DFT results

formula  space group  experiment  functional  remark  result
InNbO4  C2/m  -  DFT-HSE06  -  computed band gap 5.05 eV
TeO3  Pnna  TeO3 (R-3c): formation enthalpy -348 kJ/mol (298 K)  DFT-PBEsol  doubtful: two programs disagree under PBEsol  formation energy -0.92 eV per atom